{"formula": "Sn₃S₄Se₂", "sg": "P3m1, #156", "xc": "rVV10", "E_f [eV/atom]": -0.42}
{"formula": "In2AlP2As", "sg": "P3m1", "xc": "GGA-PBEsol", "V/N [Å^3/atom]": 24.5}
{"formula": "YHfZr", "sg": "P3m1, #156", "xc": "GGA-PBEsol", "Debye characteristic temperature from elastic data [K]": 220.1}
{"formula": "BaSeI", "sg": "Immm, #71", "xc": "TPSS", "V/N [Å^3/atom]": 42.1}
{"formula": "Ag2ZnGeS4", "sg": "I-42m", "xc": "GGA-PBEsol", "V/N [Å^3/atom]": 20.9}
{"formula": "Cd₂Ge", "sg": "Fm-3m, #225", "xc": "r2SCAN+D3(BJ)", "E_f [eV/atom]": 0.11}
{"formula": "K₂MgGeSe₄", "sg": "I-42m, #121", "xc": "r2SCAN meta-GGA", "remark": "doubtful", "hole eff. mass (directional harmonic avg.) [m₀]": 1.264}
{"formula": "FePt₂Ni", "sg": "P4/mmm, #123", "xc": "r2SCAN meta-GGA", "electronic DOS in a window of about ±0.2 eV centered on the Fermi energy [states/eV per atom]": 0.577, "average electron speed at the Fermi level [10⁵ m/s]": 4.393, "spin polarisation near the Fermi level [%]": -53.34, "highest spin magnetic moment among all atomic sites [μ_B]": 3.497}
{"formula": "HgSnS₂", "sg": "R-3m, #166", "xc": "vdW-DF-C09", "E_f [eV/atom]": -0.55}
{"formula": "Cd₄LaY", "sg": "F-43m, #216", "xc": "PET-OMAD-S (machine-learned potential)", "bulk modulus B [GPa]": 61}
{"formula": "L12 PdCu₃", "xc": "HSE03", "electronic DOS in a window of about ±0.2 eV centered on the Fermi energy [states/eV per atom]": 0.253}
{"formula": "CuAl2AsS2", "sg": "I-4m2", "case": "on the lattice of CuAl2AsSe2", "xc": "evGW0@r2SCAN", "calculated minimum direct band gap [eV]": 1.458}
{"formula": "In2SbBi", "sg": "I-42d", "xc": "GGA-PBEsol", "frequency of the lowest Γ-point optical mode (negative values denote imaginary frequencies) [1/cm]": 25.85}
{"formula": "ordered Mg₀.₇₅Zn₀.₂₅Se", "sg": "R-3m, #166", "xc": "r2SCAN meta-GGA", "calculated bandgap energy [eV]": 1.40}
{"formula": "BaCd₃Te₄", "sg": "P4/mmm, #123", "xc": "GGA-PBEsol", "E_f [eV/atom]": -0.52}
{"formula": "ZrS₃", "sg": "P2₁/m, #11", "case": "uniaxially strained by +1.5% along [100]", "xc": "GFN1-xTB (tight binding)", "remark": "doubtful: it relaxed to a cell whose proportions differ from the given one's by over 8%", "energy difference ΔE with respect to the unstrained lattice [meV per atom]": 1.203, "uniaxial normal stress (compression negative) [GPa]": 1.306}